DFT results

Within HSE06 on r2SCAN geometries, a Ga atom (bonded to 5 O; 3.46 Å from the defect) at an O vacancy holding one H (charge +1; as H on metal; the missing O was bonded to 2 In and 2 Ga; nearest metals Ga at 1.8 Å, In at 2.2 Å, Ga at 2.3 Å, In at 2.4 Å and Ga at 3.4 Å) in amorphous In-Ga oxide (In:Ga = 2:1) (remark: such values missed their lab check; a learned potential made the glass; the structure isn't a minimum in HSE06) is found to have a quadrupole coupling C_Q of ⁷¹Ga of -16.2 MHz. CH$_3$CH$_2$OH* on C$_6$H$_6$-precovered Mo(110), 1.7 C$_6$H$_6$ nm⁻² (slab area 1.75 × 10⁻¹⁴ cm² per cell) was studied in r2SCAN+rVV10//rev-vdW-DF2 (remark: the same calculation in rev-vdW-DF2 missed its lab check on clean surfaces; the clean surface's cell may differ in width), where its change in adsorption energy from the clean surface (positive if weaker) equals 0.21 eV. a pair of neighbouring Cl_S substitutional defects in the same plane of a free-standing 2H-MoS$_2$ monolayer was studied in HSE06 (remark: such values missed their lab check), where its transition level above valence band (+2/+1) equals 0.30 eV, its transition level below conduction band (+2/+1) equals 1.92 eV, its transition level relative to the vacuum level (+2/+1) equals -6.08 eV, its transition level above valence band (+1/0) equals 1.22 eV, its transition level below conduction band (+1/0) equals 1.00 eV and its transition level relative to the vacuum level (+1/0) equals -5.15 eV. The complex formed by the H interstitial and the O self-interstitial in baddeleyite-type HfO$_2$ (N↑ − N↓ equivalent to 1 μB at q = -2 and 0 μB at q = -3, higher-lying local minimum at q = -2) was studied in HSE06 (remark: one charge is never the lowest (negative U); the pair isn't bound at some charges; the host also self-traps holes; such barriers missed their lab check, and real ones can be far lower), where its Marcus capture barrier (hole capture at charge -3) equals 0.15 eV. Within ωB97X-D3(BJ), the gas-phase reaction Hf(CH3O)3Cp + Si(NH2)4 → Hf(CH3O)2(NH2)Cp + Si(NH2)3(OCH3) (second reactant: a molecular model of an amino group; surface modeled: silicon nitride) is found to have a reaction entropy at 298 K and 1 bar of 24.6 J/(mol K). Within harmonic transition-state theory on optB88-vdW//rev-vdW-DF2, the reaction HCOOH* → HCO* + OH* on Rh(211) precovered with 1.7 (MeCp) per nm² (1.78 nm² cell) (remark: the same calculation in rev-vdW-DF2 missed its lab check on clean surfaces' barriers; the layer has a lower arrangement that the search missed; any barrier to entering the layer is left out) is found to have a log10 of the reaction probability per collision from the gas (300 °C, if the layer doesn't block it) of 0.0. The band of the symmetric C-H stretch of CH3 bonded to Si (3 modes per cell) at the reacting site before the step O-SiMe3* + SiH2(NEt2)2 → O-SiH2(NEt2)* + SiMe3(NEt2) (earlier: SiMe3(NMe2) binds at O-H and loses NMe2 as HNMe2) on α-cristobalite SiO$_2$(101) slab bearing 4.9 single silanols (≡Si-OH) per square nanometer of surface (computational cell 1.6 nm² in area) was studied in r2SCAN+rVV10, where its mean length of the stretching bonds equals 1.095 Å and its Cartesian force constant between the bond's two atoms (along the bond) equals 30.0 eV/Å². Within r2SCAN on HSE06 geometries, the complex formed by Ta on the Zr site and the H interstitial in monoclinic ZrO$_2$ (P2$_1$/c) (charge +1, spin 1/2, about C1 symmetry, nucleus: Zr with 7 O at 2.05 to 2.28 Å, 3.43 Å from the atom with the most spin) (remark: not checked against measurements; this charge is never the stable one) is found to have a quadrupole coupling eQVzz/h of ⁹¹Zr of -25.0 MHz. An O vacancy (charge +1; the missing O was bonded to 1 Ga and 2 Zn; nearest metals Ga at 1.6 Å, Zn at 1.9 Å, Zn at 2.1 Å, Ga at 2.9 Å and Zn at 3.4 Å) in amorphous Ga-Zn oxide (Ga:Zn = 1:2) was studied in HSE06 on r2SCAN geometries (remark: not checked against measurements; a learned potential made the glass; this form is never the stable one in HSE06), where its standard deviation of the whole ESR pattern from In, Ga and H hyperfine splittings equals 101.6 mT, its standard deviation of the whole ESR pattern from In, Ga and H hyperfine splittings (without the nucleus that adds most) equals 2.8 mT and its participation ratio of the spin (as a share of a cell of about 160 atoms) equals 0.034. Within r2SCAN on r2SCAN+rVV10 geometries, a C atom (bonded to H, 2 C and Mo, and to Ru of the surface) of intact adsorbed Mo(C6H6)2 on Ru(0001), with a quarter layer of O in hcp hollows (2×2) (coverage 0.99 per nm²) (remark: partly dissociated, with a bond stretched by over 18%; at best metastable, as a reacted form is lower; a bond of the surface opens) is found to have a Bader charge of C (ground state) of -0.25 e, a Bader charge of C (with the core hole, counting its charge) of -1.24 e and an adsorbate's gain of Bader electrons with the core hole (which overstates the charge transfer) of 0.83. Within r²SCAN, the complex formed by Ga on the Al site and the H interstitial in α-Al$_2$O$_3$ (R$\bar{3}$c) (N↑ − N↓ equivalent to 0 μB at q = +1 and 1 μB at q = 0, higher-lying local minimum at q = 0) (remark: one charge is never the lowest (negative U); such energies were too low in their lab check) is found to have a vertical photoionization energy (electron release from charge 0) of 2.92 eV and a vertical emission energy if radiative (hole capture at charge 0) of 4.23 eV. Within r2SCAN molecular dynamics, a recoiling Te atom in Sb2Te3 (tetradymite structure, bonded to 6 Sb, 140-atom cell at 0 K, at r2SCAN+rVV10's lattice, kicked along [0.66 -1 0.34 -0.02], 48° from pointing at a bonded neighbour, on a line that passes 0.9 Å from the Te atom 4.2 Å ahead, one trajectory after a recoil of 15.7 eV) is found to have a distance of the struck atom from its site (at 77.6 fs) of 2.71 Å, a distance of the struck atom from its site (at 120.57 fs) of 3.16 Å, a distance of the struck atom from its site (at 178.52 fs) of 3.22 Å, a distance of the struck atom from its site (at 261.02 fs) of 3.18 Å, a distance of the struck atom from its site (at 396.02 fs) of 3.30 Å and a distance of the struck atom from its site (at 591.02 fs) of 3.04 Å. Within HSE06, As on Ge's site next to N on O's site in rutile GeO2 (P42/mnm) (charge +1, spin 1/2, about Cs symmetry, nucleus: O with 3 Ge at 1.87 to 1.92 Å, 2.68 Å from the atom with the most spin, mean of 2 alike) is found to have an isotropic ¹⁷O hyperfine coupling a of -1.58 MHz, an axial ¹⁷O hyperfine coupling b (A∥ = a + 2b) of -2.51 MHz, a quadrupole coupling eQVzz/h of ¹⁷O of 7.77 MHz, a field-gradient asymmetry η of 0.09, a net spin on the atom (in its Voronoi cell) of 0.011 electrons and a net p spin on the atom (in its PAW sphere) of 0.010 electrons. the dissociation of adsorbed CH$_2$CH$_2$NCH$_2$ into adsorbed C$_2$H$_4$ and CH$_2$N on the Al-terminated Ni$_2$Al$_3$(10$\bar{1}$1) surface was studied in harmonic transition-state theory on r2SCAN+rVV10//rev-vdW-DF2 (remark: the same calculation in rev-vdW-DF2 missed its lab check on barriers), where its log10 of the forward rate constant in s⁻¹ (200 °C) equals 3.5, its log10 of the forward rate constant in s⁻¹ (300 °C) equals 5.4, its log10 of the forward rate constant in s⁻¹ (400 °C) equals 6.7 and its log10 of the backward rate constant in s⁻¹ (300 °C, per site at unit coverages) equals -3.7. Within LAK with a full core hole on r2SCAN geometries, an O atom (neighbours Ga at 1.82 Å (which has 4 O), Zn at 1.88 Å (3 O), In at 2.54 Å (4 O); 3.37 Å from the defect) at an O vacancy (charge 0; the missing O was bonded to 2 In and 1 Ga; nearest metals In at 1.5 Å, Ga at 1.9 Å, Zn at 3.0 Å, In at 3.1 Å and Ga at 3.4 Å) in underdense amorphous InGaZnO$_4$ of density 4.75 g/cm³ (broadened by 1 eV, energy scale aligned to the experimental peak of ZnO) (remark: such values missed their lab check; a learned potential made the glass; includes a lasting rearrangement of the glass) is found to have an onset of the O K-edge absorption (where the cross-section reaches 0.25 Mb) of 530.94 eV, a centroid of the O K-edge absorption (over 528 to 548 eV) of 538.32 eV, a peak energy of the O K-edge absorption (1st of 3 peaks) of 533.7 eV, a peak energy of the O K-edge absorption (2nd of 3 peaks) of 541.8 eV and a peak energy of the O K-edge absorption (3rd of 3 peaks) of 545.6 eV. Within LDA, NbOI$_2$-structured monolayer NbOCl$_2$ (-2% strain along the metal-oxygen chains with the halogen-bridged axis fixed, relaxed starting from the polar phase) (remark: the same calculation in r2SCAN+rVV10 missed its lab check; it has no polar well) is found to have a polar displacement of the metals along the metal-oxygen chain axis of 0.000 Å.